formula, symmetry, system, functional, remark, result
LiF(100) surface, -, "ligand transfer F* + BF2Cl → Cl* + BF3, which hands Cl to a top Li atom (originally bonded to 5 F), A = 1.18 nm² per surface cell", r2SCAN+rVV10, the saddle may be that of another motion, Bader charge of the reacting F atom at the transition state -0.89 e; Bader charge of the reacting B atom at the transition state 2.51 e; Bader charge of the reacting Cl atom at the transition state -0.89 e
α-cristobalite SiO2(101) with 4.9 single silanols per nm², -, "O atom (in C9H22O4V; bonded to C and V; one of 3 alike) of the adsorbed product of the step O-H* + VO(OiPr)3 → O-V(OH)(OiPr)3*, coverage 0.61 per nm²", r2SCAN ΔSCF on r2SCAN+rVV10 geometries, not checked against measurements; the product may have lower forms, core-level O 1s binding-energy shift (relative to O bonded to C and V in gaseous VO(OiPr)3) 0.38 eV; initial-state part of the O 1s shift (relative to O bonded to C and V in gaseous VO(OiPr)3) 1.33 eV; final-state (screening) part of the O 1s shift (relative to O bonded to C and V in gaseous VO(OiPr)3) -0.95 eV
fluorinated m-HfO2(-111) slab with 18.3 F atoms per nm² of surface, -, "surface F atom (bonded to 3 Hf; 3.6 Å below the adsorbate-free surface's top heavy atom; one of 2 alike) beside intact adsorbed HfI4, at a coverage of 0.76/nm²", r2SCAN ΔSCF on r2SCAN+rVV10 geometries, "its lab check passed, but had no case like this; the surface is metastable, as it has a lower form; at best metastable, as a reacted form is lower; a bond of the surface opens", "core-level F 1s binding energy (from the vacuum level of the adsorbate-free surface, calibrated to one measured line) 692.62 eV"
RuAl(110)/Pca2_1-Hf0.5Zr0.5O2(001)/RuAl(110) heterostructure under short-circuit boundary conditions, -, "8 cation planes thick, ordered alloy, CsCl-type RuAl strained to fit the film, abrupt single-domain model, polarization counted from cubic fluorite, with 1/2 O removed and 1/2 N added for each outermost cation at its top interface, polarized away from the top interface", PBEsol on r2SCAN+rVV10 geometries, the same calculation in HSE06 missed its lab check, electron barrier (interface that the polarization points away from) 1.40 eV; electron barrier (interface that the polarization points toward) 1.42 eV; hole barrier (interface that the polarization points away from) 2.64 eV; hole barrier (interface that the polarization points toward) 2.62 eV
"initially bare TiN(100), after 5.6 exchanges per nm² of N for O", -, "one impact of a neutral 25 eV Ar atom, normal incidence, impact line 1.02 Å from a top O atom and 1.35 Å from a Ti atom 0.2 Å below the top, slab at 0 K", r2SCAN molecular dynamics, "one trajectory, not a mean", "kinetic energy of the atoms that stay (at the run's end, after 258 fs) 5.50 eV; gain in potential energy (at the run's end, after 258 fs) 9.04 eV; energy carried off by the damping that stands for the surrounding solid (at the run's end, after 258 fs) 6.37 eV"
elementary step MoOF4* → MoOF3* + F* on Al-covered Mo(110) with 14.3 preadsorbed Al atoms per nm², -, lateral cell area: 1.12 nm², optB88-vdW//rev-vdW-DF2, the same calculation in rev-vdW-DF2 missed its lab check on clean surfaces' barriers, "energy of the transition state relative to the gas-phase reactant -3.28 eV; energy of the transition state less that on the clean surface, both relative to the gas 0.25 eV"
"InAs (110) surface, otherwise clean", -, "reaction CH3* + H* → CH4(g) (recombinative desorption) at two top atoms that face each other across a trough (In-CH3 and As-H), lateral cell area of 1.57 nm²", transition-state theory on HSE06-D3(BJ)//r2SCAN+rVV10, r2SCAN+rVV10 missed its lab check on barriers, log10 of the rate constant of crossing the barrier in s⁻¹ (400 °C) 5.0; log10 of the rate constant of crossing the barrier in s⁻¹ (550 °C) 6.2; log10 of the rate constant of crossing the barrier in s⁻¹ (700 °C) 7.1
monoclinic O2Zr, -, "titanium-lanthanum pair (Ti_Zr–La_Zr), charge 0, spin 1/2, about C1 symmetry, nucleus: Ti with 6 O at 1.85 to 2.14 Å, part of the defect, 2.89 Å from the atom with the most spin", DD-PBE0 on HSE06 geometries, "a lower, rearranged state exists", net spin on the atom (in its Voronoi cell) -0.014 electrons
Ru(0001)-(2×2) with 0.25 ML of O in hcp sites, -, "N atom (bonded to 2 C and Hf, and to Ru of the surface; one of 2 alike) of intact adsorbed Hf(NEtMe)4, at a coverage of 0.57/nm²", PBEsol ΔSCF on r2SCAN+rVV10 geometries, "its lab check passed, but had no case like this", "core-level N 1s binding energy (from the Fermi level, calibrated to one measured line) 398.12 eV"
glassy Ga2O3, -, "reaction Ga-O + NH3 → Ga-NH2 + H-O of one molecule with one Ga-O bond, at one 1.79 Å bond selected for low transition-state and product energies, attacked Ga coordinated by 4 O, leaving O by 2 Ga, Ga–O–Ga angle 103°", PBE0-D3(BJ) on r2SCAN+rVV10 geometries, the same calculation in r2SCAN+rVV10 missed its lab check on reaction energies; a learned potential made the glass; other bonds change too; the search is unsure in glasses with a metal; the attacked bond doesn't fully break; includes a lasting rearrangement of the glass, "reaction energy (from the free gas and the empty glass, negative if favourable) -1.07 eV"
the reaction Co(tmeda)Cl2* → CoCl2* + tmeda* on Si-terminated CoSi2(111), -, tmeda: tetramethylethylenediamine, harmonic transition-state theory on RPBE//rev-vdW-DF2, a lower minimum than the products' lies just after the saddle, "log10 of the backward rate constant in s⁻¹ (300 °C, per site at unit coverages) 4.7"
wurtzite AlN, -, "vacancy-yttrium pair (Va_Al–Y_Al), charge -2, spin 1/2, about Cs symmetry, nucleus: N with 4 Al at 1.88 to 1.91 Å, 2.88 Å from the atom with the most spin, mean of 2 alike", hybrid DFT (HSE06), -, principal ¹⁴N hyperfine value (smallest in size) 1.84 MHz; principal ¹⁴N hyperfine value (middle in size) 1.87 MHz; principal ¹⁴N hyperfine value (largest in size) 7.13 MHz; core-polarization part of the isotropic ¹⁴N hyperfine coupling -1.56 MHz
elementary step Si2Cl6* → 2 SiCl3* on a CoSi(100) slab exposing both Co and Si and precovered with 2.6 CH2CHCH2/nm², -, lateral cell area: 1.17 nm², harmonic transition-state theory on r2SCAN+rVV10//rev-vdW-DF2, "the same calculation in rev-vdW-DF2 missed its lab check on clean surfaces' barriers; the slab's lower magnetic state isn't used; may be too fast, as any rise to the separated fragments isn't counted", "log10 of the reaction probability per collision from the gas (300 °C, if the layer doesn't block it) -5.9"
amorphous In-Ga-Zn oxide (In:Ga:Zn = 1:2:1), -, "H atom (of a hydroxyl; nearest O at 0.985 and 1.76 Å; its O has Ga at 1.87 Å (which has 4 O), Zn at 2.10 Å (5 O)) at interstitial H (charge +1; as a hydroxyl; nearest metals Ga at 2.4 Å, Ga at 2.8 Å, Ga at 2.8 Å, Zn at 2.8 Å and Ga at 2.9 Å)", DFT (r2SCAN), "such values missed their lab check, which had only other elements; a learned potential made the glass; includes a lasting rearrangement of the glass", quadrupole coupling C_Q of ²H 0.231 MHz; field-gradient asymmetry η 0.06
"4H-SiC(0001), with one OH on each top Si atom", -, "ordered monolayer of the silanetriol C6H3F5O3Si (O-H* + R-Si(OH)3 → O-Si(OH)2R* + H2O, R = pentafluorophenyl)", r2SCAN+rVV10 on rev-vdW-DF2 geometries, "not checked against measurements; on the hexagonally stacked one of this polytype's two terraces; the silanes aren't cross-linked; a small difference, which magnifies errors", "reaction energy per added molecule (on going from 3.05 to 3.49 per nm², negative if favourable) 1.5 eV; reaction energy per added molecule (on going from 3.49 to 4.07 per nm², negative if favourable) 2.5 eV"
beta-N4Si3, "P6_3/m, no. 176", "hydrogen-vacancy pair (H_i–Va_N), nitrogen site having 3 silicon neighbours, mean distance 1.73 Å, excess of spin-up over spin-down worth 0 μB at charge 0 and 1 μB at charge -1, charge -1 relaxed to a metastable form", DFT (r2SCAN), "one charge is never the lowest (negative U); from an extrapolated curve; such barriers missed their lab check, and real ones can be far lower", classical capture barrier from the configuration-coordinate curves (electron capture at charge 0) 0.00 eV
extra O atom at an interstitial site near the amorphous HfO2/amorphous In3GaZn2O8 interface, -, "a-HfO2 side, 5.1 Å from interface 1, nearest neighbors 3 Hf and 1 O (q = +2), 3 Hf (q = -2)", hybrid DFT (HSE06), one site in one model; includes a wider rearrangement of the stack; the defect moves or rebonds away from this site; this method missed its lab check, effective correlation energy U (charge -1) -0.47 eV
clean InP(110), -, "reaction As (adatom) + P (top layer) → As (top layer) + P (adatom) (an adatom's exchange into the top layer), 1.47 nm² cell", transition-state theory on rev-vdW-DF2//r2SCAN+rVV10, not checked against measurements, log10 of the rate constant of crossing the barrier in s⁻¹ (400 °C) 7.8; log10 of the rate constant of crossing the barrier in s⁻¹ (550 °C) 8.7; log10 of the rate constant of crossing the barrier in s⁻¹ (700 °C) 9.3
Si2Zr, "Cmcm, no. 63", "S_i migration, between jumps S replaces a lattice Si and forces it out, taken at the rate-limiting saddle for 3D migration, where S adjoins 2 Si and 4 Zr and host Si lies off the regular sites", DFT (r2SCAN), -, vibrational energy ħω of S in the fixed host (lowest of three modes) 32 meV; vibrational energy ħω of S in the fixed host (middle of three modes) 35 meV; vibrational energy ħω of S in the fixed host (highest of three modes) 49 meV
2H-S2W, -, "hydrogen-molybdenum pair (H_i–Mo_W), 2H polytype, at the measured lattice, charge +1, atom: Mo with 6 S at 2.40 Å, part of the defect", HSE06 ΔSCF on r2SCAN geometries, "such values missed their lab check, which had only other elements", core-level Mo 3d binding-energy shift (relative to Mo on W's site at charge 0) 0.44 eV
V_O near the a-ZrO2/a-Al2O3 interface, -, "z = 0.0 Å into a-Al2O3 (z = 0 at interface 1), bonding neighbors: 2 Al, 1 Zr", HISS, one site in one model; the glass itself may hold the carrier; not converged with the cell's size; an unsure charge correction; the same calculation in HSE06 missed its lab check, transition level above valence band of amorphous ZrO2 (+1/0) 5.63 eV
fluorinated α-Al2O3(0001) with 15.3 F/nm², -, "reaction Al* + 3 F* + CH3SH(g) → Al vacancy + AlF2(SCH3)(g) + HF(g) at a top Al atom (originally bonded to 3 O and 3 F), A = 1.37 nm² per surface cell", rev-vdW-DF2//r2SCAN+rVV10, r2SCAN+rVV10 missed its lab check on which materials etch, overall reaction energy per atom removed 4.71 eV
gaseous GeH2MeCl, -, name: chloro(methyl)germane, G0W0@ωB97X-D3(BJ)//ωB97X-D3(BJ), not checked against measurements, "binding energy of occupied level 8 (counted from the highest, with levels of like energy grouped) 23.1 eV; binding energy of occupied level 9 (counted from the highest, with levels of like energy grouped) 24.7 eV"
(0001)-oriented hexagonal La2O3 with a hydroxylated surface carrying 10.0 OH sites per nm², -, "surface O atom (bonded to H and 2 La, and to Si of the adsorbate; donating an H bond to Cl; 0.3 Å above the adsorbate-free surface's top heavy atom; one of 2 alike) beside reacted SiH2Cl2 (split into SiH2 (on O) and 2 × Cl (on La)), at a coverage of 0.83/nm²", PBEsol ΔSCF on r2SCAN+rVV10 geometries, "its lab check passed, but had no case like this; one of several forms of this termination; the surface is metastable, as it has a lower form; other products may be lower; a little less sure, as it converged slowly", "core-level O 1s binding energy (from the vacuum level of the adsorbate-free surface, calibrated to one measured line) 536.46 eV"
product complex of the gas-phase protolysis Sc(Me-amd)3 + H2O2 → Sc(Me-amd)2(OOH) + HMe-amd, -, "singlet; HMe-amd: N,N'-dimethylacetamidine, Me-amd: N,N'-dimethylacetamidinate", r2SCAN-D4//ωB97X-D3(BJ), not checked against measurements, enthalpy at 298 K relative to the separated reactants -126.5 kJ/mol
Si-terminated NbSi2(10-12) with one Si atom in the surface plane replaced by Nb, -, -, rev-vdW-DF2, -, height of Nb above the clean surface's top atoms 0.30 Å; displacement of Nb from the lattice site 0.79 Å; distance from Nb to the nearest Si 2.52 Å; distance from Nb to the nearest Nb 2.60 Å; Bader charge of Nb 0.33 e; largest displacement of a host atom 0.19 Å
GaInO4Zn, "P2/m, no. 10", "vacancy-zinc pair (Va_O–Zn_Ga), Ga and Zn ordered in rows, charge 0, spin 1/2, on the O site with 2 Ga and 2 Zn at a mean 1.99 Å, about Cs symmetry, nucleus: In with 6 O at 2.16 to 2.21 Å, 4.86 Å from the atom with the most spin, mean of 2 alike", DD-PBE0 on HSE06 geometries, this charge is never the stable one, quadrupole coupling eQVzz/h of ¹¹⁵In 153 MHz; net spin on the atom (in its Voronoi cell) 0.002 electrons
amorphous gallium zinc oxide with an atomic Ga:Zn ratio of 2:1, -, "Ga atom (with a share of the trapped electrons; neighbours O at 1.91, 1.92 and 1.94 Å; nearest metal Ga at 2.67 Å; 1.65 Å from the defect) at an O vacancy (charge 0; the missing O was bonded to 2 Ga and 1 Zn; nearest metals Ga at 1.4 Å, Ga at 1.7 Å, Zn at 2.1 Å, Ga at 3.5 Å and Ga at 3.8 Å)", DFT (r2SCAN), a learned potential made the glass, gain of s electrons in the atom's sphere (relative to the same atom without the defect) 0.10
clean β2(2×4)-reconstructed GaAs(001), -, "reaction Sb(CH3)3(g) → Sb(CH3)2* + CH3* (dissociative adsorption) at the two atoms of one dimer (bare As and bare As), upper dimer, 2.55 nm² supercell", r2SCAN+rVV10, the adsorbed state is at another site, zero-point correction to the activation barrier (from the adsorbed state) -0.10 eV; zero-point correction to the adsorption energy before reaction 0.05 eV
rutile O2Ti, -, "zinc-for-titanium substitution (Zn_Ti), charge -1, spin 1/2, about Cs symmetry, nucleus: Ti with 6 O at 1.92 to 2.03 Å, 4.52 Å from the atom with the most spin, mean of 2 alike", r2SCAN on HSE06 geometries, this charge is never the stable one, quadrupole coupling eQVzz/h of ⁴⁷Ti -18.0 MHz; net spin on the atom (in its Voronoi cell) 0.000 electrons
polar Pca2_1 Hf0.5Zr0.5O2(111) slab between the (0001) faces of two ruthenium electrodes shorted together, -, "6 cation planes thick, ordered alloy, hcp Ru strained to fit the film, abrupt single-domain model, polarization counted from cubic fluorite, with Mo in place of all the outermost cations and 1 O added for each outermost cation at its top interface, polarized away from the top interface", RPBE on r2SCAN+rVV10 geometries, not checked against measurements, shift of the top interface's electron barrier from the stoichiometric interface's 0.65 eV
ScF3(100) surface at its five-coordinated site, -, "ligand transfer F* + In(CH3)3 → CH3* + InF(CH3)2, which hands CH3 to a top Sc atom (originally bonded to 5 F), A = 1.62 nm² per surface cell", HSE06-D3(BJ)//r2SCAN+rVV10, not checked against measurements, "adsorption energy before reaction (negative if bound) -1.48 eV; reaction energy (from the separated reactants to the separated products, in the surface's lowest form found) 1.71 eV"